Q: What does strained cells' levels (r2SCAN, without spin-orbit coupling) give for Br2 Ge1 Sr3 in C2/m (temperature: 600, bands: hse06, carriers: holes, doping: 19)?
A: The valence-band deformation potential is 0.9 eV.

Q: What does strained cells' levels (r2SCAN, without spin-orbit coupling) give for Ge1 Hg2 P4 Si1 in I-4?
A: The valence-band deformation potential is 1.3 eV.

Q: What does strained cells' levels (r2SCAN, without spin-orbit coupling) give for chalcopyrite ZGP?
A: The valence-band deformation potential is 1.9 eV.

Task: estimate the strained cells' levels (r2SCAN, without spin-orbit coupling) result for Cd1 Ge1 In2 N4 in I-42m.
Answer: valence-band deformation potential 0.7 eV

Q: What does strained cells' levels (r2SCAN, without spin-orbit coupling) give for S2 Sb1 in P2_1?
A: The valence-band deformation potential is 1.8 eV.

Task: estimate the strained cells' levels (r2SCAN, without spin-orbit coupling) result for ScVNi2Sn2 in R3m.
Answer: valence-band deformation potential 1.8 eV

Q: What does strained cells' levels (r2SCAN, without spin-orbit coupling) give for barium indium tantalate (Ba2InTaO6) in Fm-3m?
A: The valence-band deformation potential is 2.6 eV.

Task: estimate the strained cells' levels (r2SCAN, without spin-orbit coupling) result for HfGeO3 in R-3.
Answer: valence-band deformation potential 1.3 eV

Q: What does strained cells' levels (r2SCAN, without spin-orbit coupling) give for chalcopyrite copper gallium disulfide in I-42d?
A: The valence-band deformation potential is 1.5 eV.

Task: estimate the strained cells' levels (r2SCAN, without spin-orbit coupling) result for Hg1 Se3 Zn2 in Cc.
Answer: valence-band deformation potential 2.4 eV

Q: What does strained cells' levels (r2SCAN, without spin-orbit coupling) give for MgHg3S4 in P-43m?
A: The valence-band deformation potential is 1.6 eV.

Q: What does strained cells' levels (r2SCAN, without spin-orbit coupling) give for As2 Ga4 Ge1 Te1 in I-42m?
A: The valence-band deformation potential is 2.2 eV.